Relaxed structures from a DFT study of interstitial Ag at the perfect screw dislocation in ZnS (F-43m)

They can include metastable forms and reference structures, such as a clean host or a free molecule. Learned potentials proposed many of the starting structures, and made any amorphous part.

The defect in the dipole's cell (AgS288Zn288, net moment 1 μB), relaxed in r2SCAN:
577
Lattice="20.1315 -18.6379 1.9058 19.5898 18.6379 -1.9058 0 0 15.2456" pbc="T T T"
S 11.77 8.862 -0.831
Zn 27.185 9.748 -0.751
S 16.171 5.776 -0.591
S 22.776 5.86 -0.558
S 24.979 8.98 -0.609
Zn 13.968 9.637 -0.62
Zn 18.364 6.577 -0.525
S 18.37 8.909 -0.511
Zn 20.561 9.711 -0.501
S 13.969 11.962 -0.521
S 20.555 12.041 -0.37
Zn 16.15 12.769 -0.372
Zn 22.745 12.843 -0.421
S 22.704 15.171 -0.189
S 16.118 15.092 -0.093
Zn 18.291 15.908 -0.086
S 1.886 -0.375 0.177
Zn 4.065 0.433 0.222
Zn 37.194 0.363 0.267
Zn 11.914 -2.745 0.39
S 35.012 -0.447 0.367
S 8.47 -0.348 0.412
S 4.036 2.756 0.446
Zn 32.726 3.45 0.64
Zn 6.226 3.541 0.619
Zn 30.502 0.343 0.74
S 6.231 5.868 0.667
S 29.708 -3.477 0.761
S 30.518 2.679 0.829
S 32.712 5.788 0.785
Zn 29.68 -5.804 0.912
Zn 8.442 6.608 0.892
Zn 28.295 6.62 1.005
Zn 10.645 9.703 1.019
Zn 9.793 -5.76 1.128
S 10.661 2.675 1.069
S 28.29 8.956 1.127
Zn 10.637 0.349 1.159
Zn 26.07 3.559 1.196
S 12.869 5.758 1.158
S 26.082 5.884 1.202
S 7.591 -6.553 1.311
Zn 12.874 3.425 1.28
Zn 15.068 6.542 1.306
S 15.075 8.871 1.293
Zn 23.868 9.748 1.314
S 9.805 -3.428 1.361
S 28.317 -0.384 1.378
S 17.285 2.681 1.437
S 23.88 2.768 1.402
S 19.476 5.817 1.384
Zn 21.668 6.619 1.354
S 21.674 8.951 1.394
Zn 17.267 9.669 1.4
Zn 19.475 3.486 1.467
S 17.262 11.997 1.522
S 23.864 12.079 1.461
Zn 5.297 -2.657 1.641
S 15.123 -0.462 1.557
Zn 17.306 0.352 1.632
Zn 23.878 0.445 1.583
Zn 19.447 12.805 1.554
Zn 31.792 -2.765 1.671
S 21.705 -0.374 1.674
Zn 21.589 15.943 1.748
S 19.41 15.131 1.787
S 19.608 -3.516 2.013
Zn 21.77 -2.693 1.986
S 26.258 -3.442 2.142
Zn 15.244 -2.766 2.055
S 5.172 -0.352 2.11
S 38.31 -0.411 2.145
Zn 0.772 0.396 2.106
Zn 19.758 -15.149 2.325
S 17.507 -6.64 2.337
S 24.129 -6.565 2.348
Zn 19.693 -5.84 2.27
S 13.075 -3.559 2.3
Zn 33.853 0.321 2.313
Zn 7.342 0.454 2.32
S 17.566 -15.946 2.374
S 19.749 -12.818 2.429
Zn 21.944 -12.023 2.441
S 21.944 -9.691 2.422
Zn 17.52 -8.969 2.443
Zn 28.428 -2.627 2.409
Zn 15.326 -12.082 2.533
Zn 24.143 -8.9 2.491
Zn 13.102 -5.873 2.548
Zn 26.328 -5.779 2.459
S 31.667 -0.5 2.518
S 33.834 2.661 2.515
S 7.34 2.771 2.537
S 15.324 -9.751 2.577
S 28.571 -9.695 2.69
Zn 31.608 6.59 2.716
Zn 29.403 3.498 2.767
S 9.55 5.814 2.828
Zn 10.903 -8.914 2.862
S 30.772 -6.601 2.867
Zn 9.545 3.479 2.929
S 29.402 5.833 2.885
S 11.76 8.899 2.941
S 10.9 -6.58 2.987
Zn 11.758 6.566 3.027
S 27.176 2.824 3.092
Zn 24.973 6.659 3.123
Zn 27.188 9.753 3.06
Zn 6.475 -5.779 3.249
S 11.806 -0.521 3.212
Zn 27.132 0.519 3.193
S 13.979 2.641 3.214
S 16.176 5.774 3.225
S 24.98 8.987 3.202
Zn 13.961 9.659 3.18
Zn 32.972 -5.876 3.266
Zn 16.174 3.441 3.327
Zn 22.774 3.532 3.312
S 22.78 5.861 3.254
Zn 18.369 6.575 3.289
S 18.374 8.906 3.305
Zn 20.566 9.709 3.313
S 13.959 11.984 3.267
Zn 8.593 -2.615 3.421
Zn 13.984 0.302 3.42
S 20.588 2.725 3.382
S 20.559 12.039 3.444
Zn 16.147 12.774 3.428
Zn 22.749 12.84 3.392
S 6.425 -3.442 3.498
S 24.974 -0.334 3.497
S 32.915 -3.563 3.572
S 18.427 -0.416 3.566
Zn 20.607 0.397 3.572
S 22.707 15.168 3.622
Zn 35.095 -2.767 3.721
S 16.116 15.098 3.678
Zn 18.29 15.909 3.708
S 22.835 -3.489 3.923
Zn 18.519 -2.734 3.907
Zn 24.972 -2.649 3.873
S 16.348 -3.548 3.98
S 1.886 -0.377 3.989
Zn 4.065 0.432 4.034
Zn 37.175 0.353 4.078
S 20.868 -15.915 4.218
S 20.799 -6.61 4.193
Zn 16.4 -5.869 4.239
Zn 22.988 -5.812 4.221
Zn 11.919 -2.743 4.204
S 34.986 -0.452 4.175
S 8.472 -0.346 4.222
Zn 16.443 -15.188 4.3
Zn 23.058 -15.116 4.262
S 23.054 -12.786 4.349
Zn 18.632 -12.064 4.341
S 18.629 -9.733 4.347
Zn 20.822 -8.94 4.318
S 4.036 2.756 4.258
S 16.436 -12.854 4.422
S 25.253 -9.67 4.414
S 14.212 -6.65 4.443
S 27.452 -6.569 4.4
Zn 6.226 3.541 4.431
Zn 32.727 3.46 4.449
Zn 25.252 -12.002 4.464
Zn 14.217 -8.976 4.496
S 29.609 -3.417 4.501
Zn 30.492 0.371 4.51
S 6.231 5.869 4.479
Zn 27.463 -8.906 4.565
S 30.517 2.705 4.633
S 32.715 5.797 4.595
S 12.01 -9.713 4.738
Zn 29.639 -5.755 4.71
Zn 8.442 6.61 4.704
Zn 28.299 6.633 4.82
Zn 10.651 9.708 4.809
Zn 9.795 -5.757 4.939
S 10.662 2.68 4.879
S 28.293 8.966 4.94
Zn 10.639 0.353 4.969
Zn 26.064 3.592 5.013
S 12.865 5.772 4.955
S 26.081 5.911 5.017
S 7.594 -6.549 5.122
S 28.253 -0.204 5.085
Zn 12.872 3.437 5.085
Zn 15.065 6.553 5.112
S 15.068 8.884 5.095
Zn 23.873 9.744 5.132
S 9.808 -3.425 5.173
S 23.886 2.773 5.219
S 19.481 5.816 5.199
Zn 21.675 6.618 5.171
S 21.677 8.949 5.209
Zn 17.262 9.676 5.207
S 17.292 2.682 5.252
Zn 19.483 3.485 5.284
S 17.256 12.005 5.327
S 23.866 12.076 5.275
S 15.13 -0.461 5.372
Zn 23.89 0.45 5.402
Zn 19.443 12.807 5.362
Zn 31.716 -2.75 5.493
Zn 5.299 -2.659 5.453
S 21.719 -0.374 5.499
Zn 17.313 0.352 5.45
S 19.406 15.134 5.589
Zn 21.586 15.942 5.556
S 19.613 -3.514 5.839
S 26.008 -3.519 5.801
Zn 21.78 -2.693 5.825
Zn 28.036 -2.427 5.805
Zn 15.25 -2.764 5.874
S 5.173 -0.353 5.921
Zn 0.769 0.396 5.915
S 38.306 -0.41 5.952
Zn 19.75 -15.156 6.136
Zn 19.693 -5.839 6.086
S 13.08 -3.555 6.115
Zn 33.834 0.319 6.121
Zn 7.343 0.453 6.131
S 17.558 -15.954 6.184
S 19.743 -12.825 6.24
S 21.932 -9.703 6.232
S 17.507 -6.639 6.151
S 24.097 -6.591 6.157
Zn 26.299 -5.822 6.245
Zn 15.329 -12.079 6.344
Zn 21.938 -12.033 6.252
Zn 17.522 -8.967 6.255
Zn 24.128 -8.921 6.302
S 31.632 -0.483 6.308
S 33.831 2.664 6.323
S 7.34 2.77 6.348
S 15.326 -9.748 6.389
Zn 13.106 -5.869 6.361
S 28.573 -9.693 6.501
Zn 31.617 6.601 6.528
S 30.78 -6.599 6.639
Zn 29.421 3.517 6.583
S 9.549 5.813 6.639
Zn 10.906 -8.907 6.675
Zn 9.545 3.479 6.74
S 29.411 5.849 6.698
S 11.756 8.898 6.743
S 10.903 -6.574 6.8
Zn 11.758 6.566 6.831
S 27.184 2.885 6.912
Zn 27.189 9.751 6.876
S 11.806 -0.519 7.022
Zn 27.168 0.595 7.024
S 13.977 2.647 7.019
S 16.172 5.781 7.03
Zn 24.982 6.651 6.956
S 24.984 8.982 7.022
Zn 13.955 9.667 6.984
Zn 6.476 -5.78 7.062
Zn 32.975 -5.842 7.06
Zn 16.172 3.447 7.135
Zn 22.787 3.53 7.136
S 22.785 5.859 7.073
Zn 18.367 6.58 7.098
S 18.369 8.911 7.113
Zn 20.563 9.711 7.123
S 13.954 11.996 7.066
Zn 8.594 -2.616 7.233
Zn 13.983 0.307 7.228
S 20.598 2.725 7.2
Zn 16.144 12.783 7.235
Zn 22.746 12.84 7.203
S 32.97 -3.531 7.338
S 6.426 -3.443 7.31
S 25.021 -0.315 7.314
S 20.555 12.042 7.253
S 18.439 -0.414 7.385
Zn 20.622 0.397 7.396
S 22.703 15.169 7.432
Zn 35.137 -2.749 7.502
S 16.125 15.109 7.481
Zn 18.3 15.914 7.516
Zn 18.535 -2.731 7.737
Zn 25.014 -2.63 7.681
S 16.361 -3.542 7.799
S 22.876 -3.48 7.765
S 1.885 -0.377 7.797
Zn 4.064 0.431 7.844
Zn 37.177 0.363 7.886
S 20.867 -15.915 8.029
S 20.806 -6.604 8.007
Zn 22.998 -5.808 8.039
Zn 11.919 -2.741 8.015
S 34.988 -0.439 7.979
S 8.472 -0.347 8.033
Zn 16.44 -15.187 8.11
Zn 23.057 -15.117 8.073
Zn 20.825 -8.935 8.131
Zn 16.406 -5.864 8.054
S 4.035 2.754 8.069
S 16.437 -12.852 8.233
S 23.054 -12.786 8.161
Zn 18.633 -12.062 8.152
S 18.632 -9.73 8.159
S 25.254 -9.67 8.225
S 27.468 -6.561 8.196
Zn 6.226 3.538 8.242
Zn 25.252 -12.003 8.277
Zn 14.223 -8.971 8.308
S 14.218 -6.645 8.256
Zn 28.06 -2.321 8.29
Zn 30.564 0.381 8.319
Zn 32.741 3.473 8.261
S 6.229 5.865 8.291
Zn 27.462 -8.903 8.374
S 30.537 2.716 8.446
S 32.722 5.807 8.407
Zn 8.439 6.604 8.516
S 12.015 -9.704 8.55
Zn 29.703 -5.884 8.565
S 29.917 -3.605 8.574
Zn 28.302 6.624 8.64
Zn 10.665 9.647 8.647
S 10.66 2.678 8.689
Zn 9.796 -5.757 8.753
Zn 10.637 0.352 8.78
S 12.863 5.77 8.762
S 26.09 5.884 8.85
S 28.294 8.959 8.755
S 7.594 -6.55 8.936
S 28.319 -0.134 8.907
Zn 12.871 3.436 8.893
Zn 26.091 3.557 8.878
Zn 15.061 6.555 8.919
S 15.063 8.887 8.9
Zn 23.869 9.745 8.945
S 9.808 -3.425 8.986
S 23.9 2.763 9.043
S 19.477 5.82 9.008
Zn 21.671 6.619 8.983
S 21.673 8.951 9.02
Zn 17.257 9.68 9.016
S 17.288 2.686 9.06
Zn 19.479 3.489 9.092
S 17.251 12.01 9.135
S 23.862 12.077 9.087
S 15.128 -0.458 9.181
Zn 23.925 0.439 9.231
Zn 19.44 12.811 9.172
Zn 5.296 -2.66 9.264
S 21.746 -0.374 9.319
Zn 17.311 0.356 9.259
Zn 31.895 -2.75 9.367
S 19.404 15.138 9.403
Zn 21.585 15.944 9.368
S 19.651 -3.505 9.663
S 26.207 -3.431 9.65
Zn 15.25 -2.761 9.685
Zn 21.829 -2.691 9.674
S 5.171 -0.354 9.732
Zn 0.772 0.4 9.724
S 38.31 -0.405 9.758
Zn 19.754 -15.149 9.946
Zn 19.705 -5.831 9.902
S 13.081 -3.555 9.927
Zn 33.855 0.333 9.941
Zn 7.341 0.45 9.942
S 17.561 -15.945 9.995
S 21.945 -9.689 10.043
S 17.518 -6.632 9.964
S 24.135 -6.564 9.967
Zn 26.338 -5.785 10.045
S 19.748 -12.817 10.051
Zn 21.943 -12.022 10.063
Zn 17.528 -8.961 10.068
Zn 24.143 -8.9 10.112
S 31.669 -0.485 10.135
S 33.841 2.673 10.137
Zn 15.336 -12.072 10.156
S 15.332 -9.742 10.201
Zn 13.106 -5.869 10.173
S 7.338 2.767 10.159
S 28.571 -9.7 10.313
Zn 31.611 6.588 10.342
Zn 29.42 3.48 10.405
Zn 10.907 -8.91 10.488
S 30.81 -6.673 10.515
S 9.547 5.806 10.452
S 29.408 5.818 10.514
S 10.904 -6.576 10.612
Zn 9.543 3.473 10.552
S 11.766 8.866 10.581
Ag 28.513 -3.225 10.721
Zn 11.762 6.539 10.653
Zn 27.187 9.748 10.687
S 11.802 -0.52 10.832
S 13.973 2.647 10.829
S 27.211 2.752 10.756
S 16.167 5.782 10.839
Zn 24.977 6.649 10.767
S 24.981 8.979 10.832
Zn 13.961 9.647 10.805
Zn 32.992 -5.879 10.889
Zn 6.473 -5.781 10.874
Zn 27.229 0.415 10.949
Zn 16.167 3.449 10.943
Zn 22.782 3.527 10.946
S 22.781 5.857 10.883
Zn 18.361 6.582 10.906
S 18.365 8.914 10.921
Zn 20.558 9.714 10.932
S 13.968 11.973 10.895
Zn 8.589 -2.617 11.044
Zn 13.979 0.307 11.036
S 20.592 2.726 11.007
Zn 22.742 12.842 11.014
S 6.421 -3.444 11.122
S 20.551 12.044 11.064
Zn 16.151 12.778 11.054
S 33.039 -3.563 11.207
S 18.438 -0.412 11.191
S 25.042 -0.344 11.154
Zn 20.621 0.4 11.2
S 22.699 15.171 11.246
Zn 35.192 -2.744 11.331
S 16.134 15.102 11.322
Zn 18.306 15.914 11.339
Zn 18.538 -2.729 11.543
S 16.364 -3.542 11.608
S 22.984 -3.467 11.59
Zn 25.173 -2.641 11.596
S 1.885 -0.375 11.608
Zn 4.064 0.432 11.655
Zn 37.195 0.369 11.697
S 20.869 -15.911 11.839
S 20.828 -6.593 11.818
Zn 11.913 -2.743 11.824
S 35.011 -0.437 11.793
S 8.469 -0.349 11.846
Zn 16.449 -15.179 11.924
Zn 23.058 -15.113 11.884
Zn 20.835 -8.926 11.942
Zn 16.407 -5.864 11.865
Zn 23.022 -5.797 11.853
S 4.034 2.755 11.88
S 16.443 -12.845 12.046
S 23.054 -12.783 11.972
Zn 18.639 -12.055 11.964
S 18.641 -9.722 11.97
S 25.255 -9.667 12.036
S 27.473 -6.559 12.023
Zn 25.252 -12 12.088
Zn 14.22 -8.975 12.12
S 14.218 -6.648 12.067
Zn 32.726 3.448 12.076
Zn 6.225 3.537 12.054
S 6.227 5.864 12.103
Zn 27.462 -8.902 12.186
Zn 30.529 0.312 12.178
S 32.714 5.787 12.22
S 30.525 2.658 12.266
Zn 8.436 6.599 12.327
S 12.012 -9.715 12.363
Zn 29.732 -5.975 12.438
Zn 28.298 6.614 12.446
S 10.659 2.674 12.502
Zn 10.665 9.609 12.485
Zn 9.794 -5.759 12.563
S 29.936 -3.693 12.588
Zn 10.635 0.348 12.593
S 12.864 5.76 12.587
S 28.291 8.95 12.564
S 7.592 -6.553 12.747
Zn 12.871 3.428 12.71
Zn 26.091 3.535 12.664
S 26.089 5.865 12.65
Zn 15.063 6.546 12.736
S 15.068 8.876 12.721
S 9.804 -3.427 12.796
S 28.36 -0.446 12.826
S 23.894 2.757 12.849
S 19.472 5.821 12.816
Zn 21.665 6.621 12.789
S 21.671 8.952 12.828
Zn 17.26 9.675 12.832
Zn 23.866 9.748 12.752
S 17.282 2.686 12.867
Zn 19.471 3.491 12.898
S 23.861 12.079 12.896
S 15.121 -0.459 12.988
Zn 23.916 0.433 13.047
S 17.254 12.004 12.955
Zn 19.441 12.809 12.988
Zn 5.293 -2.659 13.076
S 21.736 -0.377 13.122
Zn 17.303 0.357 13.062
Zn 31.962 -2.765 13.178
S 19.403 15.135 13.226
Zn 21.583 15.944 13.184
S 19.661 -3.505 13.462
Zn 15.241 -2.763 13.488
Zn 21.844 -2.696 13.459
S 5.17 -0.353 13.544
Zn 0.777 0.401 13.538
S 26.295 -3.445 13.589
S 38.316 -0.405 13.574
Zn 19.708 -5.831 13.709
S 13.074 -3.559 13.734
S 17.568 -15.94 13.808
Zn 19.76 -15.145 13.758
S 17.52 -6.633 13.773
S 24.143 -6.562 13.782
Zn 33.875 0.33 13.754
Zn 7.34 0.451 13.754
S 19.751 -12.814 13.863
Zn 21.946 -12.019 13.875
S 21.948 -9.686 13.856
Zn 17.527 -8.963 13.878
Zn 24.146 -8.897 13.925
Zn 26.349 -5.786 13.894
Zn 28.469 -2.671 13.944
Zn 15.328 -12.08 13.967
S 15.33 -9.748 14.012
Zn 13.102 -5.872 13.983
S 31.703 -0.507 13.967
S 33.842 2.668 13.951
S 7.338 2.767 13.971
S 28.568 -9.706 14.127
Zn 29.411 3.475 14.204
Zn 31.607 6.583 14.151
Zn 10.903 -8.916 14.298
S 9.548 5.805 14.264
S 29.403 5.813 14.321
S 30.829 -6.719 14.372
S 10.9 -6.581 14.422
Zn 9.543 3.472 14.365
S 27.203 2.749 14.549
Zn 11.762 6.536 14.477
S 11.802 -0.522 14.645
S 13.975 2.641 14.646
Zn 24.973 6.651 14.561
Zn 33.003 -5.908 14.714
Zn 6.473 -5.78 14.684
Zn 27.213 0.424 14.702
Zn 22.771 3.531 14.744
S 20.583 2.727 14.811
Zn 16.169 3.443 14.758
S 6.422 -3.444 14.932
Zn 8.59 -2.617 14.855
Zn 13.98 0.303 14.851
S 18.423 -0.414 14.993
S 25.024 -0.351 14.962
Zn 20.602 0.4 14.996
S 33.026 -3.595 15.051
Zn 35.175 -2.758 15.167
Zn 18.519 -2.732 15.33
S 16.349 -3.547 15.409
S 22.952 -3.471 15.397
Zn 25.132 -2.656 15.424
S 20.821 -6.598 15.629
S 20.871 -15.91 15.652
Zn 16.449 -15.18 15.735
Zn 23.06 -15.112 15.696
Zn 16.401 -5.868 15.671
Zn 23.014 -5.8 15.661
S 23.056 -12.782 15.784
Zn 18.637 -12.057 15.775
S 18.637 -9.725 15.781
S 25.257 -9.664 15.849
Zn 20.832 -8.93 15.754
S 27.465 -6.558 15.845
S 16.44 -12.848 15.857
Zn 25.253 -11.997 15.9
Zn 14.216 -8.979 15.93
S 14.213 -6.652 15.876
Zn 27.466 -8.896 16
S 12.009 -9.72 16.173
